Calculated properties

We ran transition-state theory on rev-vdW-DF2//r²SCAN+rVV10 (no better than guessing on published processes) on the initial uptake of tricarbonyl(trimethylenemethane)ruthenium after the inhibitor trimethoxy(propyl)silane (100 Pa; a full layer wherever it stays) on bare Ru(0001) versus amorphous SiO2 with 4.1 OH per nm² (precursor at 10 Pa) (remark: this method missed its lab check on sticking probabilities; first steps on ideal surfaces, not a film's selectivity; one patch of a glass that a learned potential made; the reference surface relaxed to a lower form; the slab has a lower form; this approach missed its lab check on selectivity; uptake on Ru(0001) may be too high) and found that its log10 of the uptake rate on Ru(0001) over that on SiO2 (150 °C) is -1.1.